Computed values

Within SevenNet-l3i5 (machine-learned potential), UWN₄ (space group P4/mmm, #123) (+0.5% biaxial strain in the (001) plane) is found to have a mean atomic volume of 11.1 A^3/atom. Within MACE-MPA-0 (machine-learned potential), Cs₂NaIrO₆ (space group Fm-3m, #225) is found to have a mean atomic volume of 17.4 A^3/atom.